crystal; space group; system; theory; remark; result
Sc adatom on Al-terminated L12 Al3Sc(210); -; ideal surface with the energetically preferred termination; RPBE; "the same calculation in r2SCAN missed its lab check on pure metals' adatoms; a lower path may exist; uses lower magnetic states in which it wasn't relaxed; this ideal face wouldn't be stable in equilibrium"; migration energy perpendicular to [001] 2.02 eV
interstitial F in amorphous In-Ga-Zn oxide (In:Ga:Zn = 5:1:3); -; Fermi level at the conduction band minimum, against ½F2; r²SCAN; "a learned potential made the glass; not checked against measurements"; σ of the defect formation energy E^f over all sampled sites for q = -1 0.30 eV
slab model of the tetragonal Hf0.5Zr0.5O2 (110) surface (P42/nmc, free-standing, 6 cation layers); -; hkl for a 3.6 × 3.6 × 5.2 Å cell, Hf/Zr planes alternating, 1 × (O → 2 F) per face per 26 Å²; HSE06 on r2SCAN+rVV10 geometries; "this method missed its lab check; it may have no barrier to the lower form; only metastable; the k-mesh can miss a band edge"; "depth of the bulk valence band maximum below the higher of the two surface vacuum levels 9.39 eV; bulk-based ionization potential (IP) of the surface with lower E_vac 9.32 eV"
CuAl2 (copper dialuminide); I4/mcm; freestanding 3.11-nm-thick (110)-oriented thin film, 29-atomic-layer slab with two Al-terminated surfaces, each cleaved 1.35 Å above the underlying Al layer; PBEsol on rescaled r2SCAN geometries; not checked against measurements; "energy per atom relative to the bulk crystal at 0 K (excess atoms referenced to Al metal) 0.069 eV/atom; surface energy per nominal area at 0 K (excess atoms referenced to Al metal) 1.18 J m⁻²"
amorphous multicomponent oxide with In, Ga and Zn cations in a mole ratio of 1:1:2; -; "Zn atom (neighbours O at 1.89, 1.90 and 2.06 Å; H at 1.71 Å; nearest metal Zn at 3.08 Å; 1.71 Å from the defect) at an O vacancy holding one H (charge +1; as H on metal; the missing O was bonded to 2 In and 2 Zn; nearest metals Zn at 1.8 Å, In at 2.1 Å, In at 2.3 Å, Zn at 2.5 Å and In at 3.1 Å)"; LAK ΔSCF on r2SCAN geometries; "not checked against measurements; a learned potential made the glass; without the cell's charged background, about 0.2 eV higher per unit of positive charge"; XPS chemical shift ΔE_b of the Zn 2p level relative to its mean in the defect-free film 0.28 eV
a-In-Zn-O (cation ratio In:Zn = 1:3); -; O atom (bonded to 3 In and 1 Zn at 1.92 to 2.38 Å), quenched structure 2, no defects; HSE06 on r2SCAN geometries; "such values missed their lab check; a learned potential made the glass"; C_Q(¹⁷O) -1.70 MHz
CHNH(ads) → CH(ads) + NH(ads) on PtSi(011) with Si termination, axes b < a < c; -; -; rev-vdW-DF2; "not checked against measurements; the surface itself rearranges"; reaction energy relative to isolated adsorbed species, without coadsorbate interactions 0.85 eV
cadmium-doped HfO2 in the polar Pca2_1 phase, Cd on 3.12% of cation sites with compensating V_O on 1.56% of O sites; -; no applied stress, one SQS realization with cell contents Hf31CdO63; r2SCAN+rVV10; -; "density 10.391 g/cm³; effective polar vibrational mode frequency 309 cm^-1"
the aqueous cleavage of the Si-C bond of SiF3-CH3 (a cluster model of a low-k organosilicate) by HF2⁻; -; no further explicit waters, etchant at 1 mol/L, associative path; ωB97M-V/SMD//B3LYP-D4; "this method missed its lab check; no saddle was found, so a constrained structure stands in for it; in ωB97M-V/SMD it lies below a neighboring minimum, so is no barrier from that side; with so few waters the separated reactants lie too high, so the etchant seems too reactive"; ΔG of TS1 for Si-F bond formation at 25 °C with respect to the separate reactants 23.5 kJ/mol
ZrO2 (polar orthorhombic, No. 29) doped with La and Ta on 6.25% and 6.25% of the cation sites respectively; -; 0 GPa, one Zr28La2Ta2O64 quasirandom supercell, lowest of the unconstrained ferroelectric switching paths found, 32 formula units; LDA; "not checked against measurements; its saddle is one of uniform reversal"; switching barrier E_b 20.4 meV per formula unit
Cu adatom on a free-standing 1H-WSe2 monolayer with a nearest-neighbour Se divacancy in the top layer; -; -; HSE06+rVV10 on r2SCAN+rVV10 geometries; the same calculation in r2SCAN+rVV10 missed its lab check; "E_b at the lowest-energy site, relative to the free atom (positive = bound) 3.06 eV; ΔE_TS for atom permeation, referenced to the gas-phase atom 0.18 eV; energy at the global minimum site vs. adatom on the pristine sheet -2.14 eV; energy of the penetration transition state referenced to the adatom on the pristine sheet 1.10 eV"
amorphous multicomponent oxide with In, Ga and Zn cations in a mole ratio of 1:1:4; -; "Zn atom (bonded to 4 O; 3.37 Å from the defect) at an O vacancy holding two H (charge 0; as two H on metals; the missing O was bonded to 4 Zn; nearest metals Zn at 1.9 Å, Zn at 2.0 Å, Zn at 2.1 Å, Zn at 2.1 Å and Zn at 3.7 Å)"; LAK on r2SCAN geometries; "such values missed their lab check; a learned potential made the glass; includes a lasting rearrangement of the glass"; C_Q (e²qQ/h) of ⁶⁷Zn -18.3 MHz
the aqueous cleavage of the Si-O bond of SiF3-OAs(OH)2 (a cluster model of arsenic-doped oxide) by HF with H3O⁺; -; 3 further explicit waters, etchant at 1 mol/L, its parts already together, an alternative to the lowest path found, associative path; PBE0-D3(BJ)/SMD//B3LYP-D4; this method missed its lab check; largest free energy barrier at 25 °C measured from the reactants or any preceding minimum 35.9 kJ/mol
Ni at the symmetric tilt GB in hcp Ru with boundary plane (10-12) and tilt axis [1-210]; -; sitting substitutionally on Ru positions, solute excess counted as 5.84 solute atoms per nm²; PBEsol + Landauer transport; "the same calculation in r2SCAN missed its lab check on pure metals' clean boundaries; may not be converged"; "solute-induced increase in specific grain boundary resistance -0.072 fΩ m²; ASR (area-specific resistance) 0.472 fΩ m²; R̄ 45.0 %; Landauer conductance per unit cross-sectional area 0.9532 ×10¹⁵ S/m²"
methylated amorphous SiO2 (a model of SiOCH), with 2.8 Si-CH3 and 1.4 OH per nm²; -; reaction CF3COOH → O2CCF3* + H* (opening one of the surface's Si-O bonds), 1.45 nm² cell; optB88-vdW//r2SCAN+rVV10; "not checked against measurements; one patch of a glass that a learned potential made; the slab may have a lower form"; final-state energy with products adsorbed, relative to reactants at infinite separation 0.02 eV
an isolated pair of neutral O and Te atoms; -; lowest electronic state found, spin-unrestricted; scalar-relativistic r2SCAN; -; "excess of α over β electrons at an interatomic distance of 1.1 Å 2; excess of α over β electrons at an interatomic distance of 1.2 Å 2; excess of α over β electrons at an interatomic distance of 1.3 Å 2; excess of α over β electrons at an interatomic distance of 1.4 Å 2; excess of α over β electrons at an interatomic distance of 1.5 Å 2; excess of α over β electrons at an interatomic distance of 1.6 Å 2"
bixbyite indium oxide; -; In monovacancy (VIn), charge 0, spin 1/2, on the In site with 6 O at a mean 2.19 Å, about C2 symmetry, nucleus: In with 5 O at 2.05 to 2.21 Å, 3.16 Å from the atom with the most spin, mean of 2 alike; HSE06; -; Voronoi atomic spin population ρ 0.000 electrons
reduced-density amorphous InGaZnO4 (ρ = 5.24 g cm⁻³); -; "O atom (neighbours Zn at 1.97 Å (which has 4 O), Zn at 2.05 Å (4 O), In at 2.09 Å (5 O), Zn at 2.13 Å (4 O); 3.0 Å from the defect) at an O vacancy holding two H (charge 0; as two H on metals; the missing O was bonded to 1 In, 1 Ga and 1 Zn; nearest metals Ga at 1.7 Å, Zn at 1.8 Å, In at 2.7 Å, Zn at 2.8 Å and In at 3.5 Å)"; HSE06 ΔSCF on r2SCAN geometries; "not checked against measurements; a learned potential made the glass"; XPS chemical shift ΔE_b of the O 1s level relative to its mean in the defect-free film -0.18 eV
reaction RhCp(CO)2* → Rh(CO)2* + (Cp)* on Si-terminated MnP-type RhSi(011) (axes b < a < c); -; -; r2SCAN+rVV10//rev-vdW-DF2; "the same calculation in rev-vdW-DF2 missed its lab check; the saddle is mainly another motion than the bond's breaking"; "activation energy from the adsorbed reactant 0.35 eV; E_TS − E(gas-phase reactant) -1.87 eV"
amorphous In-Ga-Zn oxide (In:Ga:Zn = 3:1:1); -; Zn atom (bonded to 4 O at 1.91 to 2.31 Å), defect-free, quenched sample 3; HSE06 on r2SCAN geometries; "such values missed their lab check; a learned potential made the glass"; C_Q (e²qQ/h) of ⁶⁷Zn 40.2 MHz
ion-pair dissociation of gaseous P(SiH3) into P⁻ and SiH3⁺ by electron impact; -; -; B2GP-PLYP-D3(BJ)//ωB97X-D3(BJ); not checked against measurements; E_th (thermochemical, 0 K) 9.95 eV
a bilayer of WSSe (S-W-Se from the bottom) in AbA CbC stacking; -; sites lettered from the bottom, anions in capitals; rev-vdW-DF2; not checked against measurements; "VBM relative to the vacuum level above -4.615 eV; conduction band edge with respect to the vacuum level above the slab -3.534 eV"
(10-10) surface of AlN with one NH2 group bonded to each outermost aluminum and one hydrogen atom to each outermost nitrogen; -; band of the symmetric N-H stretch of weakly hydrogen-bonded NH2 bonded to Al (4 modes per cell) at the reacting site after the step N-H* + MoO2Cl2 → N-MoO2Cl* + HCl, A_cell = 0.9 nm²; rev-vdW-DF2; the product may have lower forms; average length of the bonds undergoing the stretching vibration 1.026 Å
gas-phase DI process e⁻ + AsH(SiH3) → 2e⁻ + AsH⁺ + SiH3; -; -; PBE0-D3(BJ)//ωB97X-D3(BJ); not checked against measurements; E_th (thermochemical, 0 K) 12.22 eV
RuAl; Pm-3m; Zn migration by the vacancy mechanism, on Al's site, paired with a vacancy of Al; r²SCAN; a structure wasn't relaxed in its final electronic state; "Bader charge of Zn in the lowest-energy configuration 0.25 e; magnetic moment of Zn in the lowest-energy state 0.0 Bohr magnetons; ground-state relaxation volume -0.9 Å3; d_min(Zn-Ru) in the lowest-energy configuration 2.57 Å; d_min(Zn-Al) in the lowest-energy configuration 2.93 Å"
graphite (0001) substrate; -; one impact of a neutral 48 eV Ar atom, incident along the normal, on a line that passes 0.70 Å from C at the top and 0.72 Å from C at the top, slab at 0 K; PBEsol molecular dynamics; "not checked against measurements; one trajectory, not a mean"; number of substrate bonds left broken 0.00
pristine tungsten (110) substrate; -; "C atom (in C4H4; bonded to H and C, and to 2 W of the surface) of reacted thiophene (split into C4H4 (on W) and S (on W)), adsorbed at a surface density of 0.88 × 10¹⁴ per cm²"; RPBE ΔSCF on r2SCAN+rVV10 geometries; "its lab check passed, but had no case like this; other products may be lower"; C 1s binding energy (referenced to the Fermi level, calibrated to one measured line) 282.93 eV
InAs (indium arsenide); F-43m; coherent twin interface on the (111) plane, rotation-type twin, free-carrier density 10×10²⁰ e⁻/cm³; HSE06 on r2SCAN geometries; "not checked against measurements; the cell has little or no gap"; fault energy per unit area 21.2 mJ/m²
WSi2 (tungsten disilicide); -; (2 1 -1) face, C11b structure, unreconstructed, vicinal to (110), third lowest-energy edge termination in PBEsol at midway chemical potentials, whose least coordinated atom is W with 5 neighbours, with 1 fewer Si atom per period than the crystal and its terraces would have; r2SCAN+rVV10 on rescaled PBEsol geometries; not checked against measurements; work function φ 3.8 eV
niobium atom replacing titanium in a free-standing TiS3 monolayer; -; -; r2SCAN+rVV10; -; thermodynamically stable charge state with the Fermi level at mid-gap 0.00 e
3C-silicon carbide; -; substitutional As on the C site (AsC), defect charge +1, concentration 1e20 cm⁻³, carrier-phonon scattering not included; PBEsol (partly with r2SCAN force constants) + T-matrix and Boltzmann transport; "the same calculation in r2SCAN missed its lab check on dopants that give free carriers; the defect's scattering is probably a little low; may not be converged in the phonon mesh"; "lattice thermal conductivity suppression (1 − κ_L/κ_L,0) at 300 K 58 %; 1/κ_defective − 1/κ_pristine at 300 K 2.8 m K/kW"
polar o-phase (Pca21) HfO2 (111) film with 5 layers of metal ions and vacuum on both sides; -; top and bottom surfaces each with 1 adsorbed HF per 45 Å² cell, polar direction c; r2SCAN+rVV10; "the same calculation in HSE06 missed its lab check; sensitive to the arrangement of H; the k-mesh can miss a band edge"; "bulk-referenced ionization potential of the positively polarized surface 6.65 eV; bulk-referenced IP on the negative side of the polarization 8.84 eV"